{"formula": "1T-TiSe2", "sg": "P-3m1", "case": "at 4 GPa, started as P-3c1", "xc": "GAM", "remark": "doubtful: it includes the strain energy of another functional's geometry", "enthalpy relative to the R-3m structure [meV/atom]": -25.07}